DFT-r2SCAN run on Ga2O3 in C2/m, cleavage through a sheet of interstitial H in the (100) plane, β-gallia-type structure, axes b < c < a, β = 104°, 5.64 H per nm² or 1 per primitive cell of the plane, neutral cell, cut between atomic planes 1.83 Å apart, with O outermost on both sides (remark: not checked against measurements) finished: change in relaxed work of separation per H atom (bulk-to-surface segregation energy, negative if embrittling) = -0.66 eV, change in relaxed work of separation ΔW_sep/W_sep,0 relative to the pure crystal = -43.7 %, relaxed W_sep (total for the two surfaces) = 0.772 J m-2